First-principles data

* PtCd2Zn [P4/mmm], +1% uniaxial strain along [001]: optB88-vdW electronic density of states near the Fermi level (within about 0.2 eV) 0.371 states/eV per atom, mean Fermi speed 9.394 10⁵ m/s, uniaxial tensile stress (negative in compression) 0.815 GPa
* AlCl3 [Cmcm]: HSE06@PBE calculated lowest direct band-gap energy E_dir 4.445 eV
* Ge₂Bi₂Te₅ [R3m], -0.5% uniaxial strain along [1-100]: rev-vdW-DF2 strain energy 0.150 meV per atom, uniaxial tensile stress (negative in compression) -0.287 GPa
* Fe₂PtNi₂ [I4mm]: PET-OMat-S (machine-learned potential) stiffness matrix element C44 112.3 GPa, Poisson's ratio νH in the Hill approximation 0.303, longitudinal sound speed in the polycrystalline material 5.157 km/s, S-wave velocity of the polycrystalline material 2.740 km/s, θD from the mean sound velocity 395.0 K
* Sn3S5Se [P3m1], -2.25% biaxial strain in the (0001) plane: PBE0@PBE calculated lowest direct band-gap energy E_dir 2.644 eV
* Bi₂TeI [R3̄m], +1.5% biaxial strain in the (0001) plane: PBE+D3(BJ) average volume per atom 37 Å3/atom
* InAl₃O₆ [Cm]: SevenNet-0 (machine-learned potential) E_form -2.6 eV per atom
* Sr2BiTaO6 [Pmm2], at 2 GPa: hybrid DFT (HSE06) calculated band gap Eg 2.7 eV
* LaB₂ [P6/mmm], +3% biaxial strain in the (11-20) plane: DFT (r2SCAN) average volume per atom 14 Å3/atom
* hafnium(IV) silicate [Cmmm], +0.75% uniaxial strain along [001]: PET-OMat-S (machine-learned potential) strain energy 0.654 meV per atom, uniaxial tensile stress (negative in compression) 2.626 GPa
* titanium(IV) carbide [P6₃/mmc]: revTPSS E_form -0.7 eV per atom; vs measured: TiC (NaCl type, Fm-3m): formation enthalpy = -183.8 kJ/mol
* Ga₄Al₂P₃As₃ [Cm]: GFN1-xTB (tight binding) θD from the mean sound velocity 339.8 K